DFT results

Calculations on a (100)-oriented orthorhombic PbHfO4 surface [No. 65] with HSE06, with the vacuum from r2SCAN+rVV10 yield a HSE06-calculated ionization energy (IE) of 8.57 eV and an electron affinity χ calculated with HSE06 of 6.00 eV.
Calculations on TiSiSe [P4/nmm] with r2SCAN+rVV10 yield a mass density of 5.22 g/cm^3, a cohesive energy Ec of 5.12 eV per atom and a density of states at the Fermi energy of 0.111 per eV per atom.
With r2SCAN+rVV10, we obtain for CsLaSeS [P3m1] an atomic volume of 34.2 Å³/atom.
Calculations on rhombohedral Te [No. 166] with r2SCAN+rVV10 yield a formation energy from the elements of 0.06 eV per atom. Experimentally, Te (amorphous) has a formation enthalpy of 2.7 kcal/mol (298 K).
With DFT-r2SCAN, we obtain for ThCr2Si2-type SmCo2P2 a formation energy from the elements of -1.02 eV per atom.
Calculations on Re3TeSe4 [P-1] with r2SCAN+rVV10 yield a magnetization M of 0.00 μ_B/atom.
Calculations on HfGa2 [I41/amd] with DFT-r2SCAN yield a mass density of 10.24 g/cm^3, an E_hull (compound itself excluded from the hull) of -6 meV per atom, a cohesive energy Ec of 4.51 eV per atom and a density of states at the Fermi energy of 0.29 per eV per atom.
With DFT-r2SCAN, we obtain for the (01-15) surface of NaLa2H2S2 [R-3m] a work function of 2.84 eV.